Computed values

AlAs$_{2}$Ga$_{3}$Sb$_{2}$ [R3m] (-2% uniaxial strain along [1-100]) was studied in GGA-PBEsol, where its mean transverse strain equals 0.544 %.
Within r2SCAN+rVV10, Mg2ZnN2 [C2/m] (remark: doubtful) is found to have a hole mass (harmonic mean over directions) of 0.556 m_e.
Ag$_{2}$SrTe$_{2}$ [P-3m1] was studied in DFT-LDA, where its volume equals 26.9 Å³ per atom.
Within r2SCAN+D4, CMg$_{2}$ [Fm-3m] (+3% biaxial strain in the (001) plane, other dimensions held) is found to have a lowest optical phonon at the zone centre (negative if imaginary) of 344.2 cm⁻¹, a mean electronic relative permittivity of 8.195 and a long-wavelength refractive index (mean over directions) of 2.863.
Within SOGGA, BiBr$_{6}$CsMg [P312] is found to have a lowest optical phonon at the zone centre (negative if imaginary) of 25.27 cm⁻¹, a mean electronic relative permittivity of 3.369, a long-wavelength refractive index (mean over directions) of 1.835 and a birefringence (extraordinary less ordinary index) of -0.200.
Within PET-MAD-S 1.6 (machine-learned potential), CuO$_{4}$Sr$_{2}$ [I4/mmm] (at 16 GPa) is found to have a volume of 11.7 Å³ per atom.
AlAs$_{2}$GaInP [Cm] was studied in GGA-PBEsol, where its volume equals 23.6 Å³ per atom.
SnTa$_{2}$ [I4/mmm] was studied in HSEsol, where its computed band gap equals 0.00 eV.
Within r²SCAN, CrTi$_{2}$ [Cmcm] (-1% biaxial strain in the (001) plane) is found to have a density of states within about 0.2 eV of the Fermi level of 1.245 states/eV per atom, an energy relative to the unstrained cell of 1.834 meV/atom and a mean in-plane stress, positive in tension of -2.235 GPa.
Within HSE, AuInMg$_{2}$ [Cmmm] is found to have a density of states within about 0.2 eV of the Fermi level of 0.235 states/eV per atom and a mean Fermi velocity of 13.13 10⁵ m/s.
Within r²SCAN, Ca2CoNi2 [C2/m] (remark: not the ground state) is found to have a volume of 18.3 Å³ per atom.
α-nitrogen (N) (at 3 GPa) was studied in rev-vdW-DF2 (remark: doubtful: the result may have an error that comes from the set-up or the analysis), where its lowest optical phonon at the zone centre (negative if imaginary) equals -65.86 cm⁻¹.